When Cr2HfVN4 in R3m, No. 160 is calculated with r²SCAN (remark: doubtful), the density of states N(E) averaged over approximately E_F ± 0.2 eV is 0.377 states/eV per atom, the spin polarization near the Fermi level is -47.15 % and the largest local magnetic moment (spin contribution) is 2.629 μ_B.
We ran optB88-vdW on Ca2Rh in I4/mcm, No. 140 and found that its density of states N(E) averaged over approximately E_F ± 0.2 eV is 0.576 states/eV per atom and its energy relative to the Fm-3m phase is -93.31 meV/atom.
When SrMoS3 in Pm-3m (at 1.5 GPa) is calculated with r²SCAN, the density of states N(E) averaged over approximately E_F ± 0.2 eV is 0.491 states/eV per atom.
We ran HSE on UCo4Sn in F-43m, No. 216 (uniaxially strained by +1.5% along [111], zero transverse strain) and found that its density of states N(E) averaged over approximately E_F ± 0.2 eV is 0.537 states/eV per atom, its elastic strain energy is 2.979 meV/atom and its tension-positive uniaxial stress is 4.669 GPa.
We ran LDA (VWN) on PtTi4Al5 in P4/m (+2.4% uniaxial strain along [001]) and found that its density of states N(E) averaged over approximately E_F ± 0.2 eV is 0.623 states/eV per atom.
We ran rev-vdW-DF2 on CrPt4Zn in P4/mmm (remark: not the ground state) and found that its density of states N(E) averaged over approximately E_F ± 0.2 eV is 0.711 states/eV per atom, its spin polarization near the Fermi level is 7.72 % and its largest local magnetic moment (spin contribution) is 0.377 μ_B.
We ran WC on La2Li3AlGe4 in P-4m2, No. 115 (with the lattice vectors of La2Li3AlSn4) and found that its density of states N(E) averaged over approximately E_F ± 0.2 eV is 0.177 states/eV per atom.
We ran r²SCAN+rVV10 on ReFeCoGe in F-43m, No. 216 and found that its density of states N(E) averaged over approximately E_F ± 0.2 eV is 0.402 states/eV per atom, its Fermi velocity averaged over the Fermi surface is 3.363 10⁵ m/s, its spin polarization near the Fermi level is 83.21 % and its largest local magnetic moment (spin contribution) is 1.784 μ_B.
We ran DFT-LDA on CrCo in P4/mmm and found that its density of states N(E) averaged over approximately E_F ± 0.2 eV is 0.753 states/eV per atom and its Fermi velocity averaged over the Fermi surface is 4.203 10⁵ m/s.
When Ta2NiPt in Pmm2, No. 25 (external pressure of 2 GPa) is calculated with HSE, the density of states N(E) averaged over approximately E_F ± 0.2 eV is 0.717 states/eV per atom and the Fermi velocity averaged over the Fermi surface is 3.916 10⁵ m/s.
We ran GGA-PBEsol on CuNi4Al5 in P3m1, No. 156 (external pressure of 2 GPa) and found that its density of states N(E) averaged over approximately E_F ± 0.2 eV is 0.512 states/eV per atom.
When Ta3Os in Pm-3n is calculated with LDA (VWN), the density of states N(E) averaged over approximately E_F ± 0.2 eV is 0.597 states/eV per atom.
We ran DFT-LDA on CsAuF4 in P4/mmm, No. 123 and found that its density of states N(E) averaged over approximately E_F ± 0.2 eV is 0.160 states/eV per atom.
We ran GGA-PBEsol on ZrIr7 in Fm-3m, No. 225 (uniaxial strain ε = -1% along [110]) and found that its density of states N(E) averaged over approximately E_F ± 0.2 eV is 0.727 states/eV per atom, its elastic strain energy is 2.541 meV/atom and its tension-positive uniaxial stress is -5.613 GPa.
When YFe2Sn2 in I4/mmm, No. 139 is calculated with v2-sregTM, the density of states N(E) averaged over approximately E_F ± 0.2 eV is 0.475 states/eV per atom, the spin polarization near the Fermi level is -16.67 % and the largest local magnetic moment (spin contribution) is 2.680 μ_B.
When BaTiP2 in R-3m, No. 166 is calculated with OFR2, the density of states N(E) averaged over approximately E_F ± 0.2 eV is 0.243 states/eV per atom and the Fermi velocity averaged over the Fermi surface is 4.877 10⁵ m/s.